Calculated properties

## ReWS3Se (P3m1, #156)
PBE+D3(BJ) results
DOS near E_F (about ±0.2 eV): 0.478 states/eV per atom
spin polarization P close to the Fermi level: 16.29 %
shear modulus (VRH average): 30.49 GPa
Young's modulus (Voigt–Reuss–Hill average): 76.32 GPa
elastic stiffness coefficient c11: 127.0 GPa
elastic stiffness coefficient c12: 57.22 GPa